Calculated properties

| crystal | case | functional | remark | quadrupole coupling eQVzz/h of ⁹³Nb [MHz] |
|---|---|---|---|---|
| baddeleyite (ZrO₂) | complex formed by a scandium-on-zirconium substitution and a niobium-on-zirconium substitution, charge -1, spin 1/2, about C1 symmetry, nucleus: Nb with 7 O at 1.96 to 2.31 Å, part of the defect and with the most spin | DD-PBE0 on HSE06 geometries | not checked against measurements | 121 |